DFT results

At the DFT-LDA level, a neutral O_{i} center in δ-Pd2Al3 (Pd-rich case, periodic cell with 30 atoms) (remark: doubtful: it includes the strain energy of another functional's geometry) shows a defect formation enthalpy ΔH_f of -2.53 eV.
At the DFT (r2SCAN) level, a neutral P_{i} center in Na4HgP2 (space group R-3m) (28-atom supercell) shows a total spin moment m_s of the cell of 1 μ_B and a largest local magnetic moment (spin contribution) of 0.196 μ_B.
At the r2SCAN+rVV10 level, Br substituting for Te (site 4 of 5) in Ge2BiGaTe5 (space group P3m1) (20% Br) shows a unit-cell parameter a of 4.116 Å, a unit-cell edge length c of 18.22 Å, an average of the 6 shortest interatomic distances from the doping site of 3.278 Å and a ΔV/V (per-atom volumes) of 2.179 %.
At the PBEsol+D3(BJ) level, the (100) face of GaAl4P5 (space group I-4) (4.4 Å thin film) shows an electron affinity (EA) of 5.05 eV.
At the PW91 level, the (100) face of Li2BaSi (space group Pmmn) (9.3 Å thin film) shows an ionization potential (IP) of 2.42 eV.
According to DFT (PBEsol), a Ga_{Ge} center in GeSi5 (space group C2/m) (substituted fraction x = 1/6) has a unit-cell parameter a of 6.673 Å, a unit-cell edge length c of 6.395 Å and a ΔV/V (per-atom volumes) of 0.022 %.
According to mBJ, GaAl3In2N6 (space group P3m1) has a theoretical largest energy gap near the Fermi level of 1.628 eV and a theoretical gap between the highest occupied and lowest unoccupied levels of 1.628 eV.
According to DFT (PBE), a Cs_{Ba} center in rhombohedral barium titanate (space group R3m) ((0001)-oriented, in-plane biaxial strain of -1.6%, 1 of 7 sites doped) has a unit-cell parameter a of 5.647 Å, a unit-cell edge length c of 7.178 Å, an average of the 12 shortest interatomic distances from the doping site of 2.929 Å and a ΔV/V (per-atom volumes) of 0.638 %.
According to PET-OMAD-S (machine-learned potential), TaVC2 (space group P4/mmm) has a volume of 10.0 Å3/atom.
At the DFT-LDA level, a B_{Si} center (site 3 of 6) in SiGe (space group P3m1) (substituted fraction x = 1/18) shows a unit-cell parameter a of 3.868 Å, a unit-cell edge length c of 18.90 Å, an average of the 4 shortest interatomic distances from the doping site of 2.075 Å and a ΔV/V (per-atom volumes) of -2.529 %.
According to RPBE, the (100) face of rock-salt germanium telluride (space group Fm-3m) (6.0 Å thin film) (remark: doubtful: it includes the strain energy of another functional's geometry) has a surface energy γ of -0.01 J/m^2.
At the DFT (r2SCAN) level, the (010) face of nickel monosilicide (space group Pmmn) (8.1 Å thin film) shows a mean NN distance of 2.296 Å, a height difference between the highest and lowest nuclei in the film of 6.431 Å and a minimum nearest-neighbour distance of 2.261 Å.